{"formula": "HfO2", "sg": "Pca21", "case": "N on O's site next to Sc on Hf's site, charge +1, spin 1/2, on the O site with 3 Hf at a mean 2.10 Å, about C1 symmetry, nucleus: O with 3 Hf at 2.04 to 2.13 Å, 2.56 Å from the atom with the most spin", "xc": "r2SCAN on HSE06 geometries", "remark": "the electron may be partly the host's own; in a test radical the isotropic part was over 25% off the all-electron value", "¹⁷O isotropic hyperfine coupling constant [MHz]": -11.5, "¹⁷O anisotropic HFCC A_aniso (A∥ = A_iso + 2A_aniso) [MHz]": -5.89}